Simulation summary

HSE gives Hf1 Mg4 O12 W2 (R$\bar{3}$) a calculated minimum direct band gap of 4.66 eV and a calculated SOC-corrected band gap of 4.53 eV.
r2SCANh gives NaNbO2F2 (P21) a calculated minimum direct band gap of 4.41 eV, a calculated SOC-corrected band gap of 4.37 eV, a density of 3.92 g/cm³ and an energy relative to competing phases of 41 meV atom⁻¹.
HSE gives indium orthovanadate (I4$_{1}$/amd) a calculated minimum direct band gap of 4.16 eV.
HSE gives Ba1 Rb1 Sb1 (Pnma) a calculated minimum direct band gap of 1.72 eV and a calculated SOC-corrected band gap of 1.68 eV.
r²SCAN predicts that half-Heusler HfCoSb has a calculated minimum direct band gap of 2.04 eV.
HSE gives Be6 Ge2 O12 Si1 (P$\bar{1}$) a calculated minimum direct band gap of 6.56 eV.
HSE predicts that dichlorodioxomolybdenum(VI) (Cc) has a calculated minimum direct band gap of 3.34 eV and a calculated SOC-corrected band gap of 3.26 eV.
LDA gives As3 Li1 Si2 (Cmc2$_{1}$) a calculated minimum direct band gap of 1.33 eV.